- wurtzite AlN (P63mc), Y on Al's site next to a vacancy of Al, charge -1, spin 1, about Cs symmetry, nucleus: Al with 4 N at 1.86 to 1.89 Å, 1.86 Å from the atom with the most spin, mean of 2 alike: r2SCAN on HSE06 geometries (remark: the isotropic part lacks core polarization) isotropic ²⁷Al HFCC -14.1 MHz, ²⁷Al dipolar hyperfine coupling b (A_∥ = a_iso + 2b) 0.32 MHz